Simulation summary

compound  space group  system  measured  functional  remark  result
tetragonal Rb2KPdF6  I4/m  -  Rb2KPdF6 (tetragonal, I4/mmm): density 4.05 g/cm³ (298 K)  r2SCAN  -  cell length a 6.161 angstrom; unit cell dimension c 9.437 angstrom; theoretical density 3.990 g/cm3; average nearest-neighbor distance 2.250 angstrom; ⟨d_NN⟩ for F 2.039 angstrom
monoclinic Mg2Zn2Se3Te  Cm  -  -  PBEsol  without LO-TO splitting  highest-frequency Γ mode without LO–TO splitting 285 cm⁻¹
tetragonal HfSn2  I4/mmm  same cell size and shape as NbSn2  -  r2SCAN  -  in-plane ρλ product 8.843 10⁻¹⁶ Ω m²; (ρλ)_c 9.108 10⁻¹⁶ Ω m²
NaCl-type InSe  -  under biaxial strain of +0.75% in the (001) plane  -  vdW-DF3-opt2  -  frequency of the lowest Γ-point optical mode (negative values denote imaginary frequencies) 84.24 cm⁻¹
hexagonal AgCuFe2O4  P-6m2  -  -  HSE03  doubtful: the run may have ended in a false, metastable or unconverged electronic or spin state  atomic volume 11 Å³ per atom
trigonal Li2AgIrCl6  P-3m1  -  -  HSE06  -  computed electronic band gap 3.5 eV
tetragonal ordered In0.5Al0.5Se  I4/mcm  -  -  PBEsol  -  E_form -0.7 eV atom⁻¹
tetragonal Pt2AuZn3  P4/mmm  at 3 GPa  -  r2SCAN  -  frequency of the lowest Γ-point optical mode (negative values denote imaginary frequencies) 46.89 cm⁻¹
tetragonal BaS2  I4/mmm  -  -  HSE06@PBE  -  computed smallest direct gap 2.179 eV
YNbN2  P63/mmc  +1.5% biaxial strain in the (0001) plane  -  PET-OMAD-S (machine-learned potential)  without LO-TO splitting  highest-frequency Γ mode without LO–TO splitting 620 cm⁻¹
MgZr2Rh  P4mm  +1% uniaxial strain along [110]  -  HSE06  without LO-TO splitting  highest-frequency Γ mode without LO–TO splitting 285 cm⁻¹
orthorhombic RhGaS  Pmn21  -  -  PBEsol  without LO-TO splitting  highest-frequency Γ mode without LO–TO splitting 409 cm⁻¹
Pt2CuLi  Pmmm  -  -  PBEsol  -  bulk modulus K 159 GPa
brownmillerite Sr2In2O5  -  -0.8% uniaxial deformation along [100]  -  PBEsol  -  frequency of the lowest Γ-point optical mode (negative values denote imaginary frequencies) 76.91 cm⁻¹
tetragonal Mg4RhAg  P4/mmm  -  -  HSE12s  -  frequency of the lowest Γ-point optical mode (negative values denote imaginary frequencies) 63.24 cm⁻¹
tetragonal Cu2PS4  I-42m  -  -  r2SCAN  -  E_form -0.3 eV atom⁻¹
monoclinic K3Ag2AuCl6  C2/m  -  -  HLE16  doubtful  orientationally averaged effective hole mass (harmonic average) 3.845 m_0
hexagonal NiSn  P63/mmc  ε = +1.5% along [0001], all other strain components zero  -  r2SCAN+SOC  -  computed electronic band gap 0.0 eV
GaAl3P3Sb  Pmm2  on the lattice of GaAl3P3As  -  WC  -  computed smallest direct gap 0.719 eV
Cd3Be3S2Se4  P3m1  -  -  HSE06  -  computed electronic band gap 2.1 eV
monoclinic Ga2AlSbAs2  Cm  -  -  r2SCAN  -  E_form -0.4 eV atom⁻¹
cubic Rb2VMnF6  Fm-3m  -  -  PBEsol  doubtful  CBM effective mass 5.38 m_0
trigonal In2GeSb2Te7  P-3m1  -  -  r2SCAN+rVV10  without LO-TO splitting  highest-frequency Γ mode without LO–TO splitting 176 cm⁻¹
orthorhombic Ga2BN2P  Imm2  -  -  r2SCAN  -  frequency of the lowest Γ-point optical mode (negative values denote imaginary frequencies) 183.5 cm⁻¹; average κ_L at 300 K 83.19 W/m-K; direction-averaged lattice contribution to the thermal conductivity at 300 K with every element isotopically pure 89.06 W/m-K